Computed values

formula	case	theory	remark	electronic adsorption energy ΔE<sub>ads</sub>, exothermic negative [eV]
AlMe3 adsorbed on α-quartz SiO2(10-10) with 7.6 vicinal silanols per nm²	0.76 intact molecules per nm²	r2SCAN+rVV10	this method missed its lab check; counts from the monomer, though the vapour can be largely dimers	-1.15